DFT results

MgCd2S2Se (#44), P = 1 GPa
functional: r2SCAN+rVV10
volume: 25 Å³ per atom

Ti3Ir2Ge3 (#189)
functional: HSE06
density of states within about 0.2 eV of the Fermi level: 0.566 states/eV per atom

LaZnIn2 (C2/m)
functional: r2SCAN+D3(BJ)-ATM+SOC
density of states within about 0.4 eV of the Fermi level: 0.454 states/eV per atom

stannite Cu2CdSiTe4 (#121)
functional: PBEsol
formation energy: -0.1 eV per atom

ottemannite (Sn2S3), uniaxial strain ε = +1% along [010]
functional: PET-MAD-S 1.6 (machine-learned potential)
remark: without LO-TO splitting
highest zone-center phonon: 322 cm⁻¹

TaWMo4 (#65), (010) plane strained biaxially by -1%
functional: PBEsol
remark: without LO-TO splitting
highest zone-center phonon: 280 cm⁻¹

Ti6Zn2AlIn3 (#107)
functional: PBEsol
bulk modulus: 115 GPa

MoAlB4 (#191), uniaxial strain ε = -2.4% along [1-100]
functional: PBEsol
lattice constant a: 2.920 Å
lattice constant c: 6.727 Å
density: 5.471 g/cm³
mean distance to the nearest neighbour: 1.915 Å
shortest distance from B to its first shell of neighbours: 1.689 Å
longest distance from B to its first shell of neighbours: 1.704 Å

Ba2GeO4 (Ama2)
functional: r2SCAN
remark: doubtful
hole mass (harmonic mean over directions): 2.441 m_e

SrBa2PbTeSe3 (#6)
functional: PBEsol
shear modulus (Hill average): 22.53 GPa
Young's modulus (Hill average): 57.23 GPa
Poisson's ratio (Hill average): 0.270
longitudinal speed of sound in a polycrystal: 3.520 km/s
transverse speed of sound in a polycrystal: 1.975 km/s

HfTaNi6 (#187)
functional: PBEsol
formation energy: -0.5 eV per atom

Cs2SiAsP (#46)
functional: HSE06
longitudinal speed of sound in a polycrystal: 2.721 km/s
transverse speed of sound in a polycrystal: 1.527 km/s
elastic Debye temperature: 154.5 K

Al2C (#164)
functional: r2SCAN+D3(BJ)
lowest optical phonon at the zone centre (negative if imaginary): 299.8 cm⁻¹

PdPt5Cu2 (I4/mmm)
functional: MGGAC
density of states within about 0.2 eV of the Fermi level: 0.804 states/eV per atom

LaSi2TaO8 (I-4)
functional: r2SCAN
lattice constant a: 4.795 Å
lattice constant c: 11.11 Å
density: 6.556 g/cm³
mean distance to the nearest neighbour: 1.742 Å

Zr6AlGa2N3 (#12)
functional: optB86b-vdW
density of states within about 0.4 eV of the Fermi level: 0.378 states/eV per atom

In2Al3P2Sb3 (R3m)
functional: HSEsol
calculated smallest direct gap: 0.263 eV

Cu5Si (P-62m), -2% uniaxial strain along [11-20]
functional: r2SCAN
remark: without LO-TO splitting
highest zone-center phonon: 296 cm⁻¹

RuAlCl6 (#166), uniaxially strained by +2% along [0001], zero transverse strain
functional: rVV10
remark: not the ground state; doubtful: the run may have ended in a false, metastable or unconverged electronic or spin state
highest zone-centre vibration of the computed cell: 482.9 cm⁻¹

SiH3Br (Cmc21)
functional: MACE-MPA-0+D3(BJ) (machine-learned potential)
lowest optical phonon at the zone centre (negative if imaginary): 58.66 cm⁻¹

ScZr3Al2 (P-4m2)
functional: r2SCAN
phonon-limited resistivity at 300 K: 56 μΩ cm

SrAg2Ge2 (#139)
functional: r2SCAN
resistivity times mean free path, ρλ (along c): 12.65 10⁻¹⁶ Ω m²

SrZrO3 (#194)
functional: HSE06
density: 5.113 g/cm³
mean distance to the nearest neighbour: 2.175 Å
lattice constant a: 5.893 Å
lattice constant c: 14.70 Å
mean distance from Sr to its 9 nearest neighbours: 2.877 Å
experimental value: SrZrO3 (Pnma): density 5.48 g/cm³

Ga2AlPTe3 (#8)
functional: r2SCAN
formation energy: -0.5 eV per atom